Compound, Space group, Method, Remark, Electron effective mass [m_e]
Ag1 As4 Li3 Sr4, I-42m, SOGGA, doubtful, 0.26
Bi1 O4 Se2 Y3, Amm2, r2SCAN meta-GGA, -, 0.93
Br6 Cs1 In2 Y1, R3, DFT-LDA, doubtful: it relaxed to a cell whose proportions differ from the given one's by over 8%, 1.00
FrScTe2, P63/mmc, MS0, -, 0.60
Ca1 K1 Na1 Sn1, F-43m, r2SCAN meta-GGA, -, 0.28
S7 Sc4 Sn1, P-3m1, vdW-DF2, -, 2.53
K2 Li1 Na1 Te4 Zn2, C222, PBEsol+D3, -, 0.16
Ba1 Se4 Sr1 Ti1, P2_1/m, optB88-vdW, -, 1.39